Computed values

At the DFT (r2SCAN) level, a (011) slab of TbPO4 (space group #14) (remark: 4f levels left out) shows an ionization potential of 7.47 eV.

At the DFT (r2SCAN) level, a (11-23) slab of Th3AsN3 (space group #148) shows an ionization potential of 4.08 eV.